First-principles data

When SnCd2Ag6 (P-1) is calculated with r2SCAN+rVV10, the magnetic moment per atom is 0.00 μB/atom.
When Co10GeB3 (Fm-3m) is calculated with r²SCAN, the magnetic moment per atom is 0.84 μB/atom.